First-principles data

BaGaInPd2 (P4/nmm, tetragonal) by r2SCAN -> orbital-resolved DOS at EF for Ba 5d (eV⁻¹ per Ba atom) 0.56, orbital-resolved DOS at EF for Pd 4d (eV⁻¹ per Pd atom) 0.22, orbital-resolved DOS at EF for In 5s (eV⁻¹ per In atom) 0.097, orbital-resolved DOS at EF for In 5p (eV⁻¹ per In atom) 0.66, orbital-resolved DOS at EF for Ga 4s (eV⁻¹ per Ga atom) 0.043, orbital-resolved DOS at EF for Ga 4p (eV⁻¹ per Ga atom) 0.71
Hf4P5Sc (R-3m, rhombohedral) by r2SCAN -> formation energy -1.4 eV atom⁻¹